Simulation summary

AlSiCN [P3m1, trigonal] (pressurized to 2 GPa) was studied in r²SCAN, where its (V − V_0)/V_0 equals -0.900 %.
ScAlN2 [R3m, rhombohedral] (pressurized to 6 GPa) was studied in r²SCAN, where its (V − V_0)/V_0 equals -3.267 %.
Within r²SCAN, Sc2In2AlN5 [R3m] (at 8 GPa) is found to have a (V − V_0)/V_0 of -3.460 %.
InGaB2N4 [I-42m, tetragonal] (pressurized to 3 GPa) was studied in r²SCAN, where its (V − V_0)/V_0 equals -1.204 %.
Cs5CuO2Te [P4/mmm, tetragonal] (pressurized to 1 GPa) was studied in r²SCAN, where its (V − V_0)/V_0 equals -4.462 %.
Within r²SCAN, B2PAs [P-4m2, tetragonal] (pressurized to 4 GPa) is found to have a (V − V_0)/V_0 of -2.429 %.
Within r²SCAN, MnAu5 [P-62m, hexagonal] (pressurized to 6 GPa) is found to have a (V − V_0)/V_0 of -3.763 %.
Al4P2AsSb [R3m, rhombohedral] (pressurized to 4 GPa) was studied in r²SCAN, where its (V − V_0)/V_0 equals -4.695 %.
CoPtSi4 [P4/mmm, tetragonal] (pressurized to 9 GPa) was studied in r²SCAN, where its (V − V_0)/V_0 equals -4.470 %.